DFT results

ωB97M-V//ωB97X-D3(BJ) run on gas-phase ligand exchange PtH(MeCp)(CH3)2 + AlH3 → PtH2(MeCp)(CH3) + AlH2(CH3) finished: Eckart tunneling factor at the highest transition state (100 °C) = 1.1, Eckart tunneling factor at the highest transition state (200 °C) = 1, Eckart tunneling factor at the highest transition state (300 °C) = 1, Eckart tunneling factor at the highest transition state (400 °C) = 1
ωB97M-V//ωB97X-D3(BJ) run on gas-phase protolysis Al(N(CH3)2)3 + PH3 → Al(N(CH3)2)2(PH2) + HN(CH3)2 finished: Eckart tunneling factor at the highest transition state (100 °C) = 2.9, Eckart tunneling factor at the highest transition state (200 °C) = 1.9, Eckart tunneling factor at the highest transition state (300 °C) = 1.6, Eckart tunneling factor at the highest transition state (400 °C) = 1.4
ωB97M-V//ωB97X-D3(BJ) run on the gas-phase protolysis SiBr3F + HF → SiBr2F2 + HBr finished: Eckart tunneling factor at the highest transition state (100 °C) = 1, Eckart tunneling factor at the highest transition state (200 °C) = 1, Eckart tunneling factor at the highest transition state (300 °C) = 1, Eckart tunneling factor at the highest transition state (400 °C) = 1
ωB97M-V//ωB97X-D3(BJ) run on bimolecular gas-phase exchange SnH2(CH3)2 + AlH3 → SnH3(CH3) + AlH2(CH3) finished: Eckart tunneling factor at the highest transition state (100 °C) = 1, Eckart tunneling factor at the highest transition state (200 °C) = 1, Eckart tunneling factor at the highest transition state (300 °C) = 1, Eckart tunneling factor at the highest transition state (400 °C) = 1
ωB97M-V//ωB97X-D3(BJ) run on gas-phase protolysis Ni(CH2CHCH2)Cp + CH3CH2OH → Ni(CH3CH2O)Cp + CH3CHCH2 finished: Eckart tunneling factor at the highest transition state (100 °C, triplet path) = 3.8, Eckart tunneling factor at the highest transition state (200 °C, triplet path) = 2.2, Eckart tunneling factor at the highest transition state (300 °C, triplet path) = 1.7, Eckart tunneling factor at the highest transition state (400 °C, triplet path) = 1.5
ωB97M-V//ωB97X-D3(BJ) run on bimolecular gas-phase exchange SnH(CH3)3 + AlH3 → SnH2(CH3)2 + AlH2(CH3) finished: Eckart tunneling factor at the highest transition state (100 °C) = 1, Eckart tunneling factor at the highest transition state (200 °C) = 1, Eckart tunneling factor at the highest transition state (300 °C) = 1, Eckart tunneling factor at the highest transition state (400 °C) = 1
ωB97M-V//ωB97X-D3(BJ) run on gas-phase reaction Mo(CH2CHCH2)4 + HCOOH → Mo(CH2CHCH2)3(HCOO) + CH3CHCH2 finished: Eckart tunneling factor at the highest transition state (100 °C) = 4.1, Eckart tunneling factor at the highest transition state (200 °C) = 2.2, Eckart tunneling factor at the highest transition state (300 °C) = 1.7, Eckart tunneling factor at the highest transition state (400 °C) = 1.5
ωB97M-V//ωB97X-D3(BJ) run on gas-phase protolysis MnCp2 + PH3 → Mn(PH2)Cp + CpH finished: Eckart tunneling factor at the highest transition state (100 °C) = 2.9, Eckart tunneling factor at the highest transition state (200 °C) = 1.9, Eckart tunneling factor at the highest transition state (300 °C) = 1.5, Eckart tunneling factor at the highest transition state (400 °C) = 1.4
ωB97M-V//ωB97X-D3(BJ) run on the gas-phase protolysis In(CH3O)(CH3)2 + CH3OH → In(CH3O)2(CH3) + CH4 finished: Eckart tunneling factor at the highest transition state (100 °C) = 4.3, Eckart tunneling factor at the highest transition state (200 °C) = 2.3, Eckart tunneling factor at the highest transition state (300 °C) = 1.8, Eckart tunneling factor at the highest transition state (400 °C) = 1.5
ωB97M-V//ωB97X-D3(BJ) run on the gas-phase protolysis Si(CH3)3(N(CH3)2) + CH3CH2OH → Si(CH3)3(OCH2CH3) + HN(CH3)2 finished: Eckart tunneling factor at the highest transition state (100 °C) = 1.1, Eckart tunneling factor at the highest transition state (200 °C) = 1, Eckart tunneling factor at the highest transition state (300 °C) = 1, Eckart tunneling factor at the highest transition state (400 °C) = 1
ωB97M-V//ωB97X-D3(BJ) run on gas-phase reaction SiH3Br + H2 → SiH4 + HBr finished: Eckart tunneling factor at the highest transition state (100 °C) = 1.6, Eckart tunneling factor at the highest transition state (200 °C) = 1.3, Eckart tunneling factor at the highest transition state (300 °C) = 1.2, Eckart tunneling factor at the highest transition state (400 °C) = 1.2
ωB97M-V//ωB97X-D3(BJ) run on the gas-phase ligand exchange Al(CH3CH(CH3)O)(CH3)2 + GeH4 → AlH(CH3)2 + GeH3OCH(CH3)2 finished: Eckart tunneling factor at the highest transition state (100 °C) = 1, Eckart tunneling factor at the highest transition state (200 °C) = 1, Eckart tunneling factor at the highest transition state (300 °C) = 1, Eckart tunneling factor at the highest transition state (400 °C) = 1
ωB97M-V//ωB97X-D3(BJ) run on gas-phase reaction GeH3OH + H2O → GeH2(OH)2 + H2 finished: Eckart tunneling factor at the highest transition state (100 °C) = 3.8, Eckart tunneling factor at the highest transition state (200 °C) = 2.1, Eckart tunneling factor at the highest transition state (300 °C) = 1.6, Eckart tunneling factor at the highest transition state (400 °C) = 1.4
ωB97M-V//ωB97X-D3(BJ) run on gas-phase protolysis Pt(CH3)3Cp + CH3C(O)OH → Pt(CH3C(O)O)(CH3)2Cp + CH4 finished: Eckart tunneling factor at the highest transition state (100 °C) = 4.3, Eckart tunneling factor at the highest transition state (200 °C) = 2.3, Eckart tunneling factor at the highest transition state (300 °C) = 1.7, Eckart tunneling factor at the highest transition state (400 °C) = 1.5
ωB97M-V//ωB97X-D3(BJ) run on gas-phase reaction Ta(OH)2Cl3 + H2O → Ta(OH)3Cl2 + HCl finished: Eckart tunneling factor at the highest transition state (100 °C) = 1.1, Eckart tunneling factor at the highest transition state (200 °C) = 1.1, Eckart tunneling factor at the highest transition state (300 °C) = 1.1, Eckart tunneling factor at the highest transition state (400 °C) = 1
ωB97M-V//ωB97X-D3(BJ) run on gas-phase reaction between Ga(CH3)3 and NH2 yielding Ga(CH2)(CH3)2 and NH3 by abstraction finished: Eckart tunneling factor at the highest transition state (100 °C) = 4.6, Eckart tunneling factor at the highest transition state (200 °C) = 2.6, Eckart tunneling factor at the highest transition state (300 °C) = 2, Eckart tunneling factor at the highest transition state (400 °C) = 1.6
ωB97M-V//ωB97X-D3(BJ) run on gas-phase reaction InF3 + PH3 → In(PH2)F2 + HF finished: Eckart tunneling factor at the highest transition state (100 °C) = 2, Eckart tunneling factor at the highest transition state (200 °C) = 1.6, Eckart tunneling factor at the highest transition state (300 °C) = 1.4, Eckart tunneling factor at the highest transition state (400 °C) = 1.3
ωB97M-V//ωB97X-D3(BJ) run on gas-phase protolysis TiCp(OH)Cl2 + H2O → TiCp(OH)2Cl + HCl finished: Eckart tunneling factor at the highest transition state (100 °C) = 1, Eckart tunneling factor at the highest transition state (200 °C) = 1, Eckart tunneling factor at the highest transition state (300 °C) = 1, Eckart tunneling factor at the highest transition state (400 °C) = 1
ωB97M-V//ωB97X-D3(BJ) run on gas-phase abstraction Ni(Me-amd)2 + CH3 → Ni(CH3NC(CH3)NCH2)(Me-amd) + CH4, Me-amd: N,N'-dimethylacetamidinate finished: Eckart tunneling factor at the highest transition state (100 °C) = 4.1, Eckart tunneling factor at the highest transition state (200 °C) = 2.3, Eckart tunneling factor at the highest transition state (300 °C) = 1.8, Eckart tunneling factor at the highest transition state (400 °C) = 1.5
ωB97M-V//ωB97X-D3(BJ) run on protolytic ligand substitution of RhF6(g) with (CH3)3CNH2(g) that produces Rh((CH3)3CNH)F5(g) and releases HF(g) finished: Eckart tunneling factor at the highest transition state (100 °C) = 1, Eckart tunneling factor at the highest transition state (200 °C) = 1, Eckart tunneling factor at the highest transition state (300 °C) = 1, Eckart tunneling factor at the highest transition state (400 °C) = 1
ωB97M-V//ωB97X-D3(BJ) run on gas-phase oxidative addition Ru(cod)(CO)2 + CH3CH2I → Ru(C2H5)(cod)I(CO)2, cod: 1,5-cyclooctadiene finished: Eckart tunneling factor at the highest transition state (100 °C) = 1.2, Eckart tunneling factor at the highest transition state (200 °C) = 1.1, Eckart tunneling factor at the highest transition state (300 °C) = 1.1, Eckart tunneling factor at the highest transition state (400 °C) = 1.1
ωB97M-V//ωB97X-D3(BJ) run on gas-phase reaction SiH2I2 + CH3CH2OH → SiH2IOCH2CH3 + HI finished: Eckart tunneling factor at the highest transition state (100 °C) = 1, Eckart tunneling factor at the highest transition state (200 °C) = 1, Eckart tunneling factor at the highest transition state (300 °C) = 1, Eckart tunneling factor at the highest transition state (400 °C) = 1
ωB97M-V//ωB97X-D3(BJ) run on ligand exchange Ti(N(CH3)2)4 + SiH2I2 → Ti(N(CH3)2)3I + SiH2IN(CH3)2 in the gas phase finished: Eckart tunneling factor at the highest transition state (100 °C) = 1, Eckart tunneling factor at the highest transition state (200 °C) = 1, Eckart tunneling factor at the highest transition state (300 °C) = 1, Eckart tunneling factor at the highest transition state (400 °C) = 1
ωB97M-V//ωB97X-D3(BJ) run on the gas-phase ligand exchange Ta(CH3O)5 + Si2H6 → TaH(CH3O)4 + CH3OSiH2SiH3 finished: Eckart tunneling factor at the highest transition state (100 °C) = 1, Eckart tunneling factor at the highest transition state (200 °C) = 1, Eckart tunneling factor at the highest transition state (300 °C) = 1, Eckart tunneling factor at the highest transition state (400 °C) = 1
ωB97M-V//ωB97X-D3(BJ) run on the gas-phase protolysis Sn(N(CH3)2)4 + CH3OH → Sn(N(CH3)2)3(CH3O) + HN(CH3)2 finished: Eckart tunneling factor at the highest transition state (100 °C) = 1, Eckart tunneling factor at the highest transition state (200 °C) = 1, Eckart tunneling factor at the highest transition state (300 °C) = 1, Eckart tunneling factor at the highest transition state (400 °C) = 1
ωB97M-V//ωB97X-D3(BJ) run on the gas-phase protolysis Al(CH3)I2 + HI → AlI3 + CH4 finished: Eckart tunneling factor at the highest transition state (100 °C) = 1.6, Eckart tunneling factor at the highest transition state (200 °C) = 1.3, Eckart tunneling factor at the highest transition state (300 °C) = 1.2, Eckart tunneling factor at the highest transition state (400 °C) = 1.1
ωB97M-V//ωB97X-D3(BJ) run on gas-phase abstraction Ir(EtCp)(CO)2 + O → Ir(cyclo[C(CHCH3)CHCHCHCH])(CO)2 + OH finished: Eckart tunneling factor at the highest transition state (100 °C) = 1, Eckart tunneling factor at the highest transition state (200 °C) = 1, Eckart tunneling factor at the highest transition state (300 °C) = 1, Eckart tunneling factor at the highest transition state (400 °C) = 1
ωB97M-V//ωB97X-D3(BJ) run on protolytic ligand substitution of TaI5(g) with HN(CH3)2(g) that produces Ta(N(CH3)2)I4(g) and releases HI(g) finished: Eckart tunneling factor at the highest transition state (100 °C) = 1.4, Eckart tunneling factor at the highest transition state (200 °C) = 1.2, Eckart tunneling factor at the highest transition state (300 °C) = 1.2, Eckart tunneling factor at the highest transition state (400 °C) = 1.1
ωB97M-V//ωB97X-D3(BJ) run on the gas-phase abstraction Pt(CH3)2(CO)2 + NH2 → Pt(CH2)(CH3)(CO)2 + NH3 finished: Eckart tunneling factor at the highest transition state (100 °C) = 7.2, Eckart tunneling factor at the highest transition state (200 °C) = 3.4, Eckart tunneling factor at the highest transition state (300 °C) = 2.3, Eckart tunneling factor at the highest transition state (400 °C) = 1.8
ωB97M-V//ωB97X-D3(BJ) run on the gas-phase ligand exchange SiBr4 + Ga(CH3)3 → SiBr3CH3 + Ga(CH3)2Br finished: Eckart tunneling factor at the highest transition state (100 °C) = 1, Eckart tunneling factor at the highest transition state (200 °C) = 1, Eckart tunneling factor at the highest transition state (300 °C) = 1, Eckart tunneling factor at the highest transition state (400 °C) = 1
ωB97M-V//ωB97X-D3(BJ) run on oxidative addition RhCl(PF3)(g) + CH3OH(g) → RhH(CH3O)Cl(PF3)(g) finished: Eckart tunneling factor at the highest transition state (100 °C, singlet path) = 2.4, Eckart tunneling factor at the highest transition state (200 °C, singlet path) = 1.7, Eckart tunneling factor at the highest transition state (300 °C, singlet path) = 1.5, Eckart tunneling factor at the highest transition state (400 °C, singlet path) = 1.3
ωB97M-V//ωB97X-D3(BJ) run on the gas-phase protolysis GeCl4 + PH3 → GeCl3PH2 + HCl finished: Eckart tunneling factor at the highest transition state (100 °C) = 1.9, Eckart tunneling factor at the highest transition state (200 °C) = 1.5, Eckart tunneling factor at the highest transition state (300 °C) = 1.3, Eckart tunneling factor at the highest transition state (400 °C) = 1.2